Computed values

Q: What does HSE06 give for FeCrO3 (space group R32, #155)?
A: The thermal-conductivity-weighted median phonon mean free path at 300 K from HSE06 BTE calculations is 99.6 nm and the Γ_4ph/Γ_total of heat-carrying modes (300 K, BTE, HSE06) is 4.1 %.

Q: What does r2SCAN give for CsSiAsTe (space group P63mc)?
A: The incompressibility is 22 GPa.

Q: What does r2SCAN give for PaGe2 (space group Cmmm, #65)?
A: The cell volume per atom is 21 Å^3/atom.

Q: What does r2SCAN+U give for Sr16Cu8O23 (space group P-1)?
A: The thermal-conductivity-weighted median phonon mean free path Λ_50 at 300 K (Boltzmann transport, r2SCAN with Hubbard U) is 42.3 nm and the 4-phonon to total scattering rate ratio τ_4ph⁻¹/τ_tot⁻¹ for heat-carrying modes (phonon BTE, r2SCAN+U, 300 K) is 4.5 %.

Q: What does r2SCANh, of the electrons alone, at long wavelengths give for Ca3HgTi4O12 (space group P42mc, #105)?
A: The birefringence Δn is 0.086 and the index of refraction (n) is 2.364.

Q: What does r2SCAN+rVV10 give for PtGeIrAsS2 (space group Pca21, #29)?
A: The incompressibility is 170 GPa.

Task: estimate the an independent-particle absorption spectrum (r2SCAN+rVV10, shifted to HSE06's gap) result for PtSnSe (space group P213, #198) (gap: HSE06, wavelength: 589, thickness: 500).
Answer: computed blueshift of the optical absorption onset from the electronic band gap 0.33 eV, n(589 nm) 4.82 and optical anisotropy Δn (589 nm) 0.000

Task: estimate the r2SCAN result for Ra6LuAc(BO3)6 (space group R-3, #148) (temperature: 300).
Answer: r2SCAN BTE lattice thermal conductivity along c at 300 K 0.89 W/mK